Computed values

At the PBEsol+DMFT level, FeCo₂NiB₂ (Fmm2) shows a calculated bandgap energy of 0.00 eV. According to HSE12s, rhombohedral nickel trifluoride (R-3c) has a calculated bandgap energy of 0.00 eV. According to PBEsol, YTaGa (P4/nmm) (on the lattice of ScTaGa) has a calculated bandgap energy of 0.00 eV. At the HSE06 level, MgZn₄S₄Se (R3m) ((0001) biaxial strain, ε∥ = +3%, ε⊥ = 0) shows a calculated bandgap energy of 2.62 eV. At the HSE06 level, BaTe (barium telluride) (P6₃/mmc) shows a calculated bandgap energy of 2.05 eV. At the HSE06 level, Ga4B2As3Sb3 (P3m1) (+0.5% biaxial strain in the (0001) plane) shows a calculated bandgap energy of 0.00 eV. Measurements on unstrained Si3N4 (amorphous) find a band gap of 5.0 eV (298 K). According to HSE06, beta-silicon nitride (P6₃/m) (shear strain of +1.12% between the [0001] and [11-20] directions) has a calculated bandgap energy of 5.79 eV. According to HSE06, Ta3Nb4 (I4/mmm) (-0.75% biaxial strain in the (110) plane) has a calculated bandgap energy of 0.00 eV. According to PBEsol, Sc₂ZrIn (P4/mmm) ((001) biaxial strain, ε∥ = +2%, ε⊥ = 0) has a calculated bandgap energy of 0.00 eV. At the AM05 level, Mn₂FeNi (Pmm2) (P = 2 GPa) shows a calculated bandgap energy of 0.00 eV. According to HSE06, Zr₄Mo₄Al₃Ga (Amm2) ((001) biaxial strain, ε∥ = +2.4%, ε⊥ = 0) has a calculated bandgap energy of 0.00 eV. At the PBEsol level, Mg₃ZnO₂S₂ (Pmm2) shows a calculated bandgap energy of 1.69 eV. At the DD-r2SCANH+SOC level, KAsF₆ (potassium hexafluoroarsenate) (R-3) shows a calculated bandgap energy of 12.63 eV. According to SCAN, SnSi5C4Ge2 (P3m1) has a calculated bandgap energy of 0.00 eV. At the HSE06 level, Mg₂LaCdP₃ (P6₃/mmc) shows a calculated bandgap energy of 0.88 eV. At the HSE06 level, CdMgSn (P4/nmm) (lattice parameters set to CdMnSn values) shows a calculated bandgap energy of 0.00 eV.